{"compound": "a-Ga-Zn-O (cation ratio Ga:Zn = 2:1)", "system": "Ga atom (bonded to 4 O; 3.58 Å from the defect) at interstitial H (charge -1; as H on metal; nearest metals Ga at 1.7 Å, Ga at 1.8 Å, Ga at 3.2 Å, Ga at 3.3 Å and Ga at 3.6 Å)", "method": "LAK on r2SCAN geometries", "remark": "such values missed their lab check; a learned potential made the glass; usually not the lowest form at this charge; includes a lasting rearrangement of the glass; the sign means little, as η is near 1", "C_Q(⁷¹Ga) [MHz]": 11.7}